First-principles data

* lanthanum silver oxysulfide (LaAgOS) (space group P4bm): r²SCAN average phonon frequency of the Ag atoms 77 cm^-1, average phonon frequency of the La atoms 134 cm^-1, average phonon frequency of the O atoms 375 cm^-1, average phonon frequency of the S atoms 196 cm^-1
* AsSe3Te (space group P2_1/m): r2SCAN+SOC (remark: The undoped crystal's own electrons and holes change the coefficient by 10 μV/K or more up to 10²¹ per cm³ at 300 K, up to 10²¹ at 600 K and up to 10²¹ at 900 K, and the second set's often at heavier doping and lower temperature too. Those values, of which some even have their sign reversed, hang on the overlap, and on giving electrons and holes the same relaxation time. r2SCAN can close a real gap. HSE06 gives these bands no gap) 300 K undoped thermopower along the axis of third-highest σ 0 μV K⁻¹, 600 K undoped thermopower along the axis of third-highest σ -3 μV K⁻¹, 900 K undoped thermopower along the axis of third-highest σ 3 μV K⁻¹
* BiNaO2 (space group C2/c): r²SCAN wavenumber of the most intense infrared band 242 cm^-1, absolute infrared intensity of the most intense band 962 km/mol, IR intensity summed over all modes 2796 km/mol, highest polar longitudinal optical phonon frequency 589 cm^-1
* AsCdSbSn (space group I2_12_12_1): HSE06+SOC thermoelectric power of the undoped crystal at 300 K -71 μV K⁻¹, thermoelectric power of the undoped crystal at 600 K -63 μV K⁻¹, thermoelectric power of the undoped crystal at 900 K -63 μV K⁻¹
* pyrochlore erbium stannate, absolute temperature 300 K: r²SCAN κph 3.0 W m-1 K-1, isotopically pure lattice thermal conductivity 3.0 W m-1 K-1, lattice thermal conductivity at a grain size of 100 nm 2.1 W m-1 K-1, thermal diffusivity of the lattice 1.2 mm²/s, heat capacity at constant volume (Cv) 2.57 MJ/(m³ K), Cv-weighted anharmonic phonon linewidth as % of frequency 4.6
* B2O5SrZn (space group C2): r²SCAN high-frequency edge of the phonon DOS 1497 cm^-1, frequency of the highest longitudinal optical (LO) mode at the Γ point 1494 cm^-1, average phonon wavenumber 514 cm^-1, ΘD from the first moment of the phonon DOS 987 K, largest phonon DOS gap 165 cm^-1, vibrational energy at 0 K 95.7 meV/atom
* zabuyelite (lithium carbonate) (space group C2/c), electrons in the conduction band: HSE06+SOC thermoelectric power at 600 K and a carrier density of 1e+18 cm⁻³ -689 μV K⁻¹, thermoelectric power at 600 K and a carrier density of 1e+19 cm⁻³ -491 μV K⁻¹, thermoelectric power at 600 K and a carrier density of 1e+20 cm⁻³ -294 μV K⁻¹, thermoelectric power at 600 K and a carrier density of 1e+21 cm⁻³ -113 μV K⁻¹
* Ruddlesden–Popper O10Sr4Ti3: r²SCAN mass-specific isochoric heat capacity at 298 K 0.525 J/g·K